[r2SCAN+D4] Hf₂TeO₆ in No. 14: D_calc = 8.42 g cm⁻³
[HSE06] In4Ga3Al3O12N2 in P-6m2: computed minimum direct band gap = 2.67 eV, computed band gap including spin-orbit coupling = 2.66 eV